Within rev-vdW-DF2, B1 CdO ((110)-plane biaxial strain: -0.75%) is found to have an electronic DOS in a window of about ±0.2 eV centered on the Fermi energy of 0.241 states/eV per atom, an average vF of 2.249 10⁵ m/s, a strain energy per atom of 0.896 meV atom⁻¹ and a mean in-plane stress (negative in compression) of -1.449 GPa. Within DFT-r2SCAN, TiMo₂S₅Se (space group P3m1, #156) is found to have an electronic DOS in a window of about ±0.2 eV centered on the Fermi energy of 0.202 states/eV per atom. Within BLYP, LaPd₂Ga₃ (space group P6/mmm, #191) is found to have an electronic DOS in a window of about ±0.2 eV centered on the Fermi energy of 0.449 states/eV per atom. Ni₂In₂Ge (space group P3̄m1, #164) was studied in DFT-r2SCAN, where its electronic DOS in a window of about ±0.2 eV centered on the Fermi energy equals 0.348 states/eV per atom, its intraband plasma frequency ωp (isotropic average) equals 4.953 eV, its free-carrier plasma energy in the ab plane equals 5.638 eV, its c-axis Drude plasma frequency equals 3.166 eV, its product of resistivity and electron mean free path, averaged over directions equals 16.00 10⁻¹⁶ Ω m² and its basal-plane ρλ equals 12.63 10⁻¹⁶ Ω m². Within DFT-r2SCAN, delta-AuSn (space group P6₃/mmc, #194) (uniaxially strained by +3% along [11̄00]) is found to have an electronic DOS in a window of about ±0.2 eV centered on the Fermi energy of 0.325 states/eV per atom, an average vF of 11.68 10⁵ m/s, a strain energy per atom of 3.317 meV atom⁻¹ and a uniaxial tensile stress (negative in compression) of 1.439 GPa. Within MS0, RuRhP (space group F-43m) is found to have an electronic DOS in a window of about ±0.2 eV centered on the Fermi energy of 0.906 states/eV per atom and an average vF of 4.974 10⁵ m/s. ZrPtGe (space group P6̄m2, #187) was studied in SCAN, where its electronic DOS in a window of about ±0.2 eV centered on the Fermi energy equals 0.367 states/eV per atom and its average vF equals 5.582 10⁵ m/s. Within DFT-HSE06, Cu₃Pt (space group R3̄m, #166) (with the lattice vectors of Cu₃Ni) is found to have an electronic DOS in a window of about ±0.2 eV centered on the Fermi energy of 0.285 states/eV per atom and an average vF of 9.814 10⁵ m/s. Within DFT-r2SCAN, η-AuSn4 (space group Ccce) (+1.6% uniaxial strain along [001]) is found to have an electronic DOS in a window of about ±0.2 eV centered on the Fermi energy of 0.410 states/eV per atom, a strain energy per atom of 1.636 meV atom⁻¹ and a uniaxial tensile stress (negative in compression) of 1.170 GPa. Within DFT (LDA), Cu8Ga (space group I4/mmm) is found to have an electronic DOS in a window of about ±0.2 eV centered on the Fermi energy of 0.301 states/eV per atom. Within DFT-PBEsol, Sr3ZnGa3Si2 (space group P-62m) is found to have an electronic DOS in a window of about ±0.2 eV centered on the Fermi energy of 0.366 states/eV per atom, a Hill shear modulus of 29.66 GPa, an E_Hill of 73.99 GPa, an elastic modulus C11 of 75.86 GPa, an elastic modulus C12 of 32.04 GPa and an elastic modulus C13 of 32.64 GPa. Au₂CdGeTe₄ (space group I4̄2m, #121) (with the lattice vectors of Au₂CdSiTe₄) was studied in DFT-HSE06, where its electronic DOS in a window of about ±0.2 eV centered on the Fermi energy equals 0.014 states/eV per atom. Mg₄CuGa (space group I422, #97) was studied in DFT (LDA), where its electronic DOS in a window of about ±0.2 eV centered on the Fermi energy equals 0.366 states/eV per atom. Within DFT-PBEsol, Ga₃Al₂N₃As₂ (space group R3m, #160) is found to have an electronic DOS in a window of about ±0.2 eV centered on the Fermi energy of 0.149 states/eV per atom. BaIrRhB₂ (space group I4̄m2, #119) was studied in LDA (VWN), where its electronic DOS in a window of about ±0.2 eV centered on the Fermi energy equals 0.243 states/eV per atom. AuAg₃ (space group I4/mmm, #139) was studied in DFT-r2SCAN, where its electronic DOS in a window of about ±0.2 eV centered on the Fermi energy equals 0.261 states/eV per atom, its average vF equals 13.29 10⁵ m/s, its intraband plasma frequency ωp (isotropic average) equals 8.414 eV, its free-carrier plasma energy in the ab plane equals 8.319 eV, its c-axis Drude plasma frequency equals 8.601 eV and its product of resistivity and electron mean free path, averaged over directions equals 9.637 10⁻¹⁶ Ω m².